Simulation summary

Task: estimate the r²SCAN result for CuPt₈Ni₂ (space group C2/m).
Answer: calculated Eg^SOC 0.00 eV

Q: What does r²SCAN give for Sn₂GaIn₄ (space group R3̄m)?
A: The calculated Eg^SOC is 0.00 eV.

Q: What does r²SCAN give for Mo₂WNb (space group Immm)?
A: The calculated Eg^SOC is 0.00 eV.

Task: estimate the r²SCAN result for Pt₃Pd₁₂Ir (space group P4/mmm).
Answer: calculated Eg^SOC 0.00 eV